When monoclinic RbScC₂O₆ [C2/c] is calculated with r²SCAN, the density of states effective mass for electrons is 1.5 mₑ, the N_c at 300 K is 4.6e+19 per cm³, the energy distance from the lowest conduction band to the next is 0.10 eV, the effective mass of a hole (m*_h) is 4.8 mₑ, the hole DOS effective mass is 7.5 mₑ and the effective density of states in the valence band at 300 K is 5.1e+20 per cm³.